rhombohedral Bi4S3Te3 in No. 160, biaxially strained by +1% in the (0001) plane, cell otherwise fixed by PBE+D3(BJ) → orientationally averaged effective hole mass (harmonic average) 0.487 m₀, strain energy per atom 1.805 meV per atom, average in-plane stress (tensile positive) 1.022 GPa
Ca2AlTaO6 in I4/m, at 8 GPa by RPBE (remark: doubtful) → orientationally averaged effective hole mass (harmonic average) 1.991 m₀
BaSrZr2O6 in Amm2, +4.5% biaxial strain in the (001) plane by PBEsol (remark: doubtful) → orientationally averaged effective hole mass (harmonic average) 1.270 m₀
rutile titanium dioxide in No. 136 by PBEsol → orientationally averaged effective hole mass (harmonic average) 2.891 m₀ [lab value: TiO2 (anatase, I41/amd): hole mass = 0.8 m_e (298 K)]
Mg2TiSiO6 in R3, +1.6% biaxial strain in the (10-10) plane, other dimensions held by LDA → orientationally averaged effective hole mass (harmonic average) 1.592 m₀
tetragonal PbTiO2Se in No. 99 by RPBE (remark: doubtful) → orientationally averaged effective hole mass (harmonic average) 0.680 m₀
MgSnTa2O8 in Amm2, +1% biaxial strain in the (010) plane, other dimensions held by r2SCAN → orientationally averaged effective hole mass (harmonic average) 1.532 m₀
orthorhombic aluminum titanate in No. 36, under uniaxial strain of +1% in the [010] direction by PBEsol (remark: doubtful) → orientationally averaged effective hole mass (harmonic average) 1.186 m₀
orthorhombic tantala in No. 25 by RPBE → orientationally averaged effective hole mass (harmonic average) 1.840 m₀
tetragonal titanium orthosilicate in No. 82, (110) plane strained biaxially by +1% by PBE (remark: doubtful) → orientationally averaged effective hole mass (harmonic average) 1.671 m₀
orthorhombic Ti3GeO8 in No. 65, (010) plane strained biaxially by +1.2% by GFN1-xTB (tight binding) → orientationally averaged effective hole mass (harmonic average) 1.101 m₀, strain energy per atom 3.313 meV per atom, average in-plane stress (tensile positive) 4.656 GPa
beta-Si3N4 in P63/m, -1% uniaxial strain along [1-100] by PBE → orientationally averaged effective hole mass (harmonic average) 1.029 m₀, strain energy per atom 1.037 meV per atom, uniaxial stress σ (positive in tension) -3.094 GPa
Sc3Al2InN6 in P31m by PBEsol → orientationally averaged effective hole mass (harmonic average) 1.319 m₀, shear modulus (VRH average) 56.56 GPa, Young's modulus (Voigt–Reuss–Hill average) 150.9 GPa, elastic constant C11 260.9 GPa, elastic constant C12 131.0 GPa
orthorhombic zirconium titanate in No. 31, (001) plane strained biaxially by +1% by PBEsol (remark: doubtful) → orientationally averaged effective hole mass (harmonic average) 2.601 m₀
monoclinic Ba2LaNbO6 in No. 12, (010) plane strained biaxially by -0.8% by AM05 (remark: doubtful) → orientationally averaged effective hole mass (harmonic average) 1.628 m₀
In2Hf2O7 in Fd-3m, at 6 GPa by r2SCAN → orientationally averaged effective hole mass (harmonic average) 1.258 m₀
Rh2O3(II)-type indium(III) oxide, biaxially strained by +1.5% in the (001) plane, cell otherwise fixed by PBE (remark: doubtful) → orientationally averaged effective hole mass (harmonic average) 3.042 m₀
monoclinic Ba2LaSbO6 in No. 12 by WC (remark: doubtful) → orientationally averaged effective hole mass (harmonic average) 5.491 m₀
RbTaO3 in Amm2 by LDA (remark: doubtful) → orientationally averaged effective hole mass (harmonic average) 1.393 m₀
trigonal GaAl3N4 in No. 156, (0001) plane strained biaxially by -1.5% by mBJ → orientationally averaged effective hole mass (harmonic average) 0.785 m₀
α-quartz germania in No. 154 by PBE (remark: doubtful) → orientationally averaged effective hole mass (harmonic average) 4.342 m₀
β-germanium nitride in No. 176 by LAK (remark: doubtful) → orientationally averaged effective hole mass (harmonic average) 5.647 m₀
Sn2S3Se in Ima2, +2% biaxial strain in the (001) plane by PBEsol (remark: doubtful) → orientationally averaged effective hole mass (harmonic average) 0.748 m₀
tetragonal Cs2Cu2TiSe4 in No. 132, at 2 GPa by PBE (remark: doubtful) → orientationally averaged effective hole mass (harmonic average) 1.120 m₀